Within PBEsol, the (001) Pt6Cu5As surface (Immm) (17.6 Å thick film) is found to have an electron work function of 5.2 eV. Within r2SCAN, Cd_In (next to 4 As) in In2Ga5P2As5 (P1) (substituted fraction x = 1/4) (remark: doubtful) is found to have a substitutional energy of 0.9 eV. Within HSE06, the (101) Sr3Ti2O6 surface (I4/mmm) (7.6 Å thick film) (remark: doubtful: it includes the strain energy of another functional's geometry) is found to have a surface energy σ of 1.0 J/m2. Within MS2, neutral V_Ir in IrRh6Zn (P4/mmm) (supercell size: 32 atoms) is found to have a mean density of states in a window of roughly ±0.4 eV centred on EF of 1.043 states/eV per atom. Within PBEsol+DMFT, the (010) surface of NiSnSb (Pmn21) (10.9 Å film) is found to have a largest long-lived d-shell local moment in the paramagnetic state of 0.070 μB, a maximum instantaneous local moment of a d shell of 0.969 μB and a quasiparticle mass enhancement of 1.106. Within MACE-MPA-0 (machine-learned potential), ordered Ta0.5Nb0.5N (P-6m2) (remark: without LO-TO splitting) is found to have a highest phonon wavenumber at q = 0 (without LO–TO splitting) of 566 cm^-1. Within HSE06, the (11-20) MgZnGa surface (P-6m2) (8.7 Å thick film) (remark: doubtful: it includes the strain energy of another functional's geometry) is found to have a surface energy σ of 0.8 J/m2. Neutral Ni_Ag in Ag2Cu3NiSn2 (Pmm2) (supercell size: 32 atoms) was studied in r2SCAN+rVV10, where its mean density of states in a window of roughly ±0.4 eV centred on EF equals 0.372 states/eV per atom. Within TM, the (010) Ag2Al surface (P21/m) (7.5 Å thick film) is found to have a mean density of states in a window of roughly ±0.2 eV centred on EF of 0.276 states/eV per atom. Nb substituting for Mo in MoAl12 (Im-3) (1 in 4) was studied in PBEsol (remark: doubtful), where its substitutional energy equals 0.4 eV. Neutral H_i in TaNbMoAl9 (Fmm2) (vs. pure elements, 36 atoms/cell) was studied in SOGGA (remark: doubtful: it includes the strain energy of another functional's geometry), where its formation enthalpy equals 0.9 eV. the (110) Mg8Pt2Bi3 surface (Cmmm) (15.3 Å thick film) was studied in BLYP, where its electron work function equals 2.7 eV. A neutral Sr vacancy in Sr2FeNbO6 (P21/c) (40-atom cell) was studied in HSE06 (remark: not the ground state; doubtful), where its calculated largest energy gap near the Fermi level equals 1.595 eV, its total magnetization of the cell equals 18 μB and its largest on-site spin moment equals 4.003 μB. As measured, undoped Sr2FeNbO6 (cubic double perovskite, Fm-3m) has a band gap of 2.06 eV. Neutral V_Ni in ordered LaNiGe0.5Si0.5 (P4mm) (supercell size: 24 atoms) was studied in PBEsol, where its mean density of states in a window of roughly ±0.4 eV centred on EF equals 0.886 states/eV per atom. Neutral V_Ru (next to 6 Hf and 2 Nb) in Hf5NbRu6 (Immm) (vs. pure elements, 24 atoms/cell) was studied in r2SCAN+SOC (remark: doubtful: it includes the strain energy of another functional's geometry), where its formation enthalpy equals 2.0 eV. Pt substituting for Ni in Co3Ni (P63/mmc) (1 in 6) was studied in PBEsol, where its a-axis lattice constant equals 4.955 Å, its c equals 3.998 Å, its average distance from the impurity site to the 12 nearest atoms equals 2.516 Å and its atomic volume change ΔΩ/Ω0 equals 2.307 %. the (001) SrAg2Te2 surface (C2/c) (6.8 Å thick film) was studied in HISS, where its CBM depth below vacuum equals 3.2 eV. Within PBEsol, the (001) K2TlVSe4 surface (I-42m) (15.3 Å thick film) is found to have a CBM depth below vacuum of 4.4 eV. Fe_Cu in PdCu2In (P4/mmm) (substituted fraction x = 1/16) was studied in PBEsol, where its mean density of states in a window of roughly ±0.4 eV centred on EF equals 0.400 states/eV per atom, its spin polarisation of the electronic states near the Fermi level equals -11.13 %, its total magnetization of the cell equals 2.16 μB and its largest on-site spin moment equals 2.500 μB. Within HSE06, Hg_Ag (site 1 of 2) in Ag2CuAsS4 (I-4) (substituted fraction x = 1/8) is found to have a calculated E_gap (HOMO-LUMO) of 0.000 eV. Ti2TaMn3 (P4/mmm) was studied in PBEsol, where its bulk modulus equals 216 GPa. Within TASK, BaNb2O6 (C2/m) (remark: doubtful) is found to have a harmonic mean of the directional hole effective masses of 1.418 mₑ. Within HSE06, the (100) MoRh2 surface (Pnma) (9.4 Å thick film) is found to have an electron work function of 4.7 eV. the (100) FrNa2AsS4 surface (I-42m) (14.4 Å thick film) was studied in r2SCAN+D3(BJ), where its calculated Eg (direct) equals 2.306 eV. Ni_Pt in MgPtIn4 (I4/mcm) (substituted fraction x = 1/4) was studied in HSE06, where its mean density of states in a window of roughly ±0.4 eV centred on EF equals 0.333 states/eV per atom. Within SevenNet-0 (machine-learned potential), P_O (3-fold site) in Sr2InSbO6 (C2/m) (substituted fraction x = 1/18) is found to have a substitutional energy of 5.6 eV. Within HSE06, the (110) ordered Ba0.5Sr1.5Zn surface (P4mm) (8.3 Å thick film) (remark: doubtful) is found to have a mean density of states in a window of roughly ±0.2 eV centred on EF of 0.900 states/eV per atom. Within r2SCAN, the (100) surface of In4GaAs4Sb (I-4m2) (6.5 Å film) is found to have an average nearest-neighbor distance of 2.611 Å, a slab thickness d between the centres of the outermost atoms of 5.187 Å and a separation of the closest pair of atoms of 2.457 Å. Nb_Pt in L12-ordered Fe3Pt (substituted fraction x = 1/8) was studied in PBEsol, where its mean density of states in a window of roughly ±0.4 eV centred on EF equals 1.254 states/eV per atom, its spin polarisation of the electronic states near the Fermi level equals -24.30 %, its total magnetization of the cell equals 60.06 μB and its largest on-site spin moment equals 2.521 μB. the (11-20) V4AuAlC2 surface (P-6m2) (5.8 Å thick film) was studied in r2SCAN, where its average nearest-neighbor distance equals 2.128 Å, its slab thickness d between the centres of the outermost atoms equals 4.532 Å and its separation of the closest pair of atoms equals 1.884 Å. Within HSE06, Mg_Mn in Mn3Fe2Si3 (P63/mcm) (substituted fraction x = 1/12) is found to have a mean density of states in a window of roughly ±0.4 eV centred on EF of 0.272 states/eV per atom, a spin polarisation of the electronic states near the Fermi level of -28.30 %, a total magnetization of the cell of 50.31 μB and a largest on-site spin moment of 3.618 μB. Within HSE06, neutral La_Cu in LaCu4In (F-43m) (vs. pure elements, 24 atoms/cell) (remark: doubtful: it includes the strain energy of another functional's geometry) is found to have a formation enthalpy of 3.1 eV.